Simulation summary

binary-encounter-Bethe (BEB) theory on G0W0 levels//ωB97X-D3(BJ) run on gaseous Fe(NO)2, name: dinitrosyliron (remark: not checked against measurements; spin-contaminated) finished: ⟨σ_ion v⟩ for Maxwellian electrons at kT_e = 2 eV = 3.4e-16 m³/s, ⟨σ_ion v⟩ for Maxwellian electrons at kT_e = 3 eV = 2.3e-15 m³/s, ⟨σ_ion v⟩ for Maxwellian electrons at kT_e = 5 eV = 1.3e-14 m³/s, ⟨σ_ion v⟩ for Maxwellian electrons at kT_e = 10 eV = 6.5e-14 m³/s
binary-encounter-Bethe (BEB) theory on G0W0 levels//ωB97X-D3(BJ) run on gaseous AlHCl2, name: dichlorohydridoaluminium (remark: not checked against measurements) finished: ⟨σ_ion v⟩ for Maxwellian electrons at kT_e = 2 eV = 1.5e-16 m³/s, ⟨σ_ion v⟩ for Maxwellian electrons at kT_e = 3 eV = 1.6e-15 m³/s, ⟨σ_ion v⟩ for Maxwellian electrons at kT_e = 5 eV = 1.3e-14 m³/s, ⟨σ_ion v⟩ for Maxwellian electrons at kT_e = 10 eV = 7e-14 m³/s